DFT results

When a C atom (in CH3; bonded to 3 H, and to Si of the surface) of reacted GaMe3 (split into C2H6Ga (on O) and CH3 (on Si)) on amorphous SiO2 with 4.1 Si-CH3 per nm² (coverage 0.69 per nm²) is calculated with r²SCAN on r²SCAN+rVV10 geometries (remark: one small patch, and a learned potential made the glass; other products may be lower), the net Bader charge of the carbon atom in the ground state is -0.76 e, the C Bader charge (core-hole state, incl. hole charge) is -1.43 e and the gain in QTAIM electron population of the adsorbate due to the core hole (exaggerates the charge transfer) is 0.22. We ran r²SCAN+rVV10//rev-vdW-DF2 on c-CH2CH2CH2CH2CHCH/Ru(0001) (remark: the same calculation in rev-vdW-DF2 missed its lab check) and found that its adsorption energy (negative values indicate binding) is -1.80 eV and its formation energy with CH4(g) and H2(g) as reference states is 4.11 eV. When wurtzite-structure Ga0.75Sc0.25N with 2.08% of its cation sites occupied by Y (zero stress, one Ga35Sc12YN48 special quasirandom structure (SQS)) is calculated with DFT (LDA) (remark: not checked against measurements), the thickness-mode electromechanical coupling coefficient kt² is 8.5 %. When Sn on B's site beside Cl on N's site in free-standing monolayer h-BN is calculated with hybrid DFT (HSE06) (remark: depends on the cell's size; not checked against measurements), the pair binding energy (isolated defects minus complex) for neutral defects is 3.81 eV.